Computed values

compound  symmetry  functional  remark  bulk elastic modulus [GPa]
Zr4Sn4Fe2CoNi  #75  PET-OMat-S (machine-learned potential)  -  112
HfTa2NbC4  #160  PBEsol  -  314
Ca2NiAgC  #123  HSE06  -  68
Ta4W2Mo3  #164  HSE06  -  259
Hf3P  #63  PET-MAD-S 1.6 (machine-learned potential)  -  121
Sr2GeAsSb  #2  PBEsol  doubtful: it relaxed to a cell whose proportions differ from the given one's by over 8%  29
MgGa2Se4  #111  PBEsol  -  41
CrCo4Ga3  #123  MACE-MPA-0 (machine-learned potential)  -  170
Co3Rh2PtNi2  #8  PET-OMat-S (machine-learned potential)  -  159
MgCdCoAs2O8  #1  MACE-MPA-0 (machine-learned potential)  -  65
CuNi2In  Cmcm  SevenNet-l3i5 (machine-learned potential)  -  141
Pd2Au12AlIn  Cmmm  PBEsol  -  168